{"formula": "Na2PtSe2", "sg": "Cmc21", "case": "interstitial H", "xc": "HSE06", "(1+/1-) thermodynamic transition level above the valence band edge [eV]": 0.98, "(1+/1-) thermodynamic transition level below the conduction band edge [eV]": 0.85}
{"formula": "anatase TiO2", "sg": "I41/amd", "case": "F on O's site", "xc": "DD-RSH-CAM", "remark": "further charges may be stable", "(1+/0) thermodynamic transition level above the valence band edge [eV]": 4.65}
{"formula": "BaF5Ga", "sg": "P212121", "case": "O substituting for F, 4a position with (x, y, z) = (0.02, 0.86, 0.0)", "xc": "r2SCAN with HSE06 band edges", "(3+/2+) thermodynamic transition level above the valence band edge [eV]": 0.13, "(2+/1+) thermodynamic transition level above the valence band edge [eV]": 1.04}
{"formula": "Al2Ca2Hf2O9", "sg": "Pbcn", "case": "Nb substituting for Hf", "xc": "r2SCAN with HSE06 band edges", "(1+/0) thermodynamic transition level above the valence band edge [eV]": 4.43, "(1+/0) thermodynamic transition level below the conduction band edge [eV]": 2.41, "(0/1-) thermodynamic transition level above the valence band edge [eV]": 5.32, "(0/1-) thermodynamic transition level below the conduction band edge [eV]": 1.52, "(1-/2-) thermodynamic transition level above the valence band edge [eV]": 6.08, "(1-/2-) thermodynamic transition level below the conduction band edge [eV]": 0.76}
{"formula": "AgTeTl", "sg": "Pnma", "case": "Te-on-Tl antisite defect", "xc": "DD-RSH-CAM", "remark": "further charges may be stable", "(1+/1-) thermodynamic transition level above the valence band edge [eV]": 0.22, "(1+/1-) thermodynamic transition level below the conduction band edge [eV]": 0.85}
{"formula": "AgCdCuSe4Sn", "sg": "I-4", "case": "Li substituting for Cd", "xc": "HSE06", "(0/1-) thermodynamic transition level above the valence band edge [eV]": 0.03, "(0/1-) thermodynamic transition level below the conduction band edge [eV]": 0.58}
{"formula": "O9Te2V2", "sg": "P21/c", "case": "Te-on-vanadium antisite defect, 4e site (-0.0, 0.25, 0.04)", "xc": "r2SCAN with HSE06 band edges", "(1+/0) thermodynamic transition level above the valence band edge [eV]": 2.35, "(1+/0) thermodynamic transition level below the conduction band edge [eV]": 0.89}
{"formula": "galena (PbS)", "sg": "Fm-3m", "case": "N substituting for S", "xc": "HSE06", "(0/1-) thermodynamic transition level above the valence band edge [eV]": 0.00, "(0/1-) thermodynamic transition level below the conduction band edge [eV]": 0.81}